Calculated properties

r2SCAN+rVV10 predicts that rutile hafnia (face: (3 0 1)) has an A({301})/A_total from the Wulff construction of 0.0 %.